Simulation summary

When MnCsBr2Cl (space group P4/mmm) is calculated with r2SCAN+U+rVV10, the ⟨V_Bader⟩(Cs) is 35.9 Å^3, the ⟨V_Bader⟩(Mn) is 11.9 Å^3, the ⟨V_Bader⟩(Br) is 34.8 Å^3 and the ⟨V_Bader⟩(Cl) is 30.2 Å^3.

We ran r²SCAN on Y2CuGa (space group P4/mmm) and found that its ⟨V_Bader⟩(Y) is 16.9 Å^3, its ⟨V_Bader⟩(Cu) is 25.2 Å^3 and its ⟨V_Bader⟩(Ga) is 28.8 Å^3.

When GaPt2LaGe (space group P4/nmm) is calculated with r²SCAN, the ⟨V_Bader⟩(La) is 21.0 Å^3, the ⟨V_Bader⟩(Pt) is 23.4 Å^3, the ⟨V_Bader⟩(Ga) is 14.3 Å^3 and the ⟨V_Bader⟩(Ge) is 15.3 Å^3.

We ran r²SCAN on ZnAuY2 (space group P4/mmm) and found that its ⟨V_Bader⟩(Y) is 16.5 Å^3, its ⟨V_Bader⟩(Au) is 32.4 Å^3 and its ⟨V_Bader⟩(Zn) is 25.9 Å^3.

When CoNiGa2 (space group Cmcm) is calculated with r²SCAN, the ⟨V_Bader⟩(Co) is 12.0 Å^3, the ⟨V_Bader⟩(Ni) is 12.1 Å^3 and the ⟨V_Bader⟩(Ga) is 11.8 Å^3.

When MnZnO3 (space group C2/m) is calculated with r2SCAN+U, the ⟨V_Bader⟩(Zn) is 8.5 Å^3, the ⟨V_Bader⟩(Mn) is 6.7 Å^3 and the ⟨V_Bader⟩(O) is 12.0 Å^3.

We ran r²SCAN on Au6PtSc2 (space group C2/m) and found that its ⟨V_Bader⟩(Sc) is 10.0 Å^3, its ⟨V_Bader⟩(Pt) is 20.0 Å^3 and its ⟨V_Bader⟩(Au) is 19.8 Å^3.

When IrNi8Sc3 (space group R3m) is calculated with r²SCAN, the ⟨V_Bader⟩(Sc) is 10.2 Å^3, the ⟨V_Bader⟩(Ni) is 13.1 Å^3 and the ⟨V_Bader⟩(Ir) is 20.1 Å^3.

We ran r2SCAN+rVV10 on C12H12NaO12Sm (space group C2221) and found that its ⟨V_Bader⟩(Na) is 8.8 Å^3, its ⟨V_Bader⟩(Sm) is 14.6 Å^3, its ⟨V_Bader⟩(H) is 4.0 Å^3, its ⟨V_Bader⟩(C) is 8.4 Å^3 and its ⟨V_Bader⟩(O) is 16.8 Å^3.

When GaSc6Se3S2 (space group C2/m) is calculated with r²SCAN, the ⟨V_Bader⟩(Sc) is 11.4 Å^3, the ⟨V_Bader⟩(Ga) is 28.9 Å^3, the ⟨V_Bader⟩(Se) is 29.1 Å^3 and the ⟨V_Bader⟩(S) is 25.6 Å^3.

We ran r²SCAN on Os2Ti5 (space group R-3m) and found that its ⟨V_Bader⟩(Ti) is 11.5 Å^3 and its ⟨V_Bader⟩(Os) is 25.4 Å^3.

We ran r²SCAN on Mg24Sc5 (space group I-43m) and found that its ⟨V_Bader⟩(Sc) is 18.1 Å^3 and its ⟨V_Bader⟩(Mg) is 21.4 Å^3.

When Ga6CuCo5 (space group P2/m) is calculated with r²SCAN, the ⟨V_Bader⟩(Co) is 12.1 Å^3, the ⟨V_Bader⟩(Cu) is 11.9 Å^3 and the ⟨V_Bader⟩(Ga) is 11.8 Å^3.

When CdPt5Ge (space group P4/mmm) is calculated with r²SCAN, the ⟨V_Bader⟩(Pt) is 18.1 Å^3, the ⟨V_Bader⟩(Cd) is 13.1 Å^3 and the ⟨V_Bader⟩(Ge) is 10.9 Å^3.

When Cs2MgPd3F12 (space group R-3m) is calculated with r²SCAN, the ⟨V_Bader⟩(Cs) is 39.4 Å^3, the ⟨V_Bader⟩(Mg) is 4.4 Å^3, the ⟨V_Bader⟩(Pd) is 12.9 Å^3 and the ⟨V_Bader⟩(F) is 15.0 Å^3.

We ran r²SCAN on TaLiK2O4 (space group I-4) and found that its ⟨V_Bader⟩(K) is 19.6 Å^3, its ⟨V_Bader⟩(Li) is 3.2 Å^3, its ⟨V_Bader⟩(Ta) is 11.9 Å^3 and its ⟨V_Bader⟩(O) is 19.0 Å^3.

We ran r2SCAN+rVV10 on ordered Ba0.25Sr0.5Ca0.25Cl2 (space group Pmmm) and found that its ⟨V_Bader⟩(Ba) is 25.6 Å^3, its ⟨V_Bader⟩(Sr) is 18.7 Å^3, its ⟨V_Bader⟩(Ca) is 13.9 Å^3 and its ⟨V_Bader⟩(Cl) is 31.7 Å^3.

We ran r2SCAN+rVV10 on C22H4F10N4O2 (space group P-1) and found that its ⟨V_Bader⟩(C) is 8.3 Å^3, its ⟨V_Bader⟩(H) is 5.8 Å^3, its ⟨V_Bader⟩(O) is 14.0 Å^3, its ⟨V_Bader⟩(N) is 14.0 Å^3 and its ⟨V_Bader⟩(F) is 14.6 Å^3.

We ran r²SCAN on Y3Co2Ge4 (space group C2/m) and found that its ⟨V_Bader⟩(Y) is 15.8 Å^3, its ⟨V_Bader⟩(Co) is 18.0 Å^3 and its ⟨V_Bader⟩(Ge) is 23.2 Å^3.

When Au4MgSc2Ca (space group R-3m) is calculated with r²SCAN, the ⟨V_Bader⟩(Ca) is 12.7 Å^3, the ⟨V_Bader⟩(Sc) is 11.4 Å^3, the ⟨V_Bader⟩(Mg) is 5.8 Å^3 and the ⟨V_Bader⟩(Au) is 29.4 Å^3.

We ran r²SCAN on Cu3SrAs2 (space group C2/m) and found that its ⟨V_Bader⟩(Sr) is 18.8 Å^3, its ⟨V_Bader⟩(Cu) is 13.3 Å^3 and its ⟨V_Bader⟩(As) is 24.3 Å^3.

We ran r²SCAN on Ga3CuSr4 (space group Pmm2) and found that its ⟨V_Bader⟩(Sr) is 23.9 Å^3, its ⟨V_Bader⟩(Cu) is 33.4 Å^3 and its ⟨V_Bader⟩(Ga) is 38.3 Å^3.

We ran r2SCAN+rVV10 on YCl (space group R-3m) and found that its ⟨V_Bader⟩(Y) is 23.3 Å^3 and its ⟨V_Bader⟩(Cl) is 29.9 Å^3.

We ran r²SCAN on Ga3Ni2Eu (space group Cmcm) and found that its ⟨V_Bader⟩(Eu) is 20.1 Å^3, its ⟨V_Bader⟩(Ni) is 14.3 Å^3 and its ⟨V_Bader⟩(Ga) is 16.6 Å^3.